aqueous cleavage of the Si-O bond of Si(OPO(OH)2)(OSiH3)2-OSiH3 (a cluster model of SiO2) by H3PO4, plus 3 explicit H2O, etchant conc. 1 M, proceeding associatively | LC-ωPBE-D3(BJ)/SMD//B3LYP-D4 (remark: this method missed its lab check) | log10(k_Eyring/s⁻¹) per bond at 25 °C with 1 mol/L etchant: 4.7